{"compound": "amorphous InGaZnO4 of low density (4.75 g/cm³)", "system": "O atom (neighbours Zn at 1.85 Å (which has 3 O), Ga at 1.89 Å (4 O), In at 2.12 Å (3 O); 2.71 Å from the defect) at an O vacancy holding one H (charge +1; as H on metal; the missing O was bonded to 2 In and 1 Zn; nearest metals In at 2.1 Å, Zn at 2.5 Å, In at 2.6 Å, Zn at 2.9 Å and Zn at 3.7 Å)", "method": "LAK on r2SCAN geometries", "remark": "such values missed their lab check; a learned potential made the glass", "electric quadrupole coupling constant C_Q of the O-17 nucleus [MHz]": 4.31, "ηQ": 0.85}